{"formula": "ScAlN₂ (010) [Pmc2₁] [wurtzite (10-10)] on a MgAl₂Se₄ (0001) [R-3m] substrate", "xc": "r2SCAN+rVV10", "ideal work of separation [J/m2]": 0.478, "shortest nearest-neighbour distance across the interface [Å]": 3.18, "interfacial dipole [eV]": 0.00815}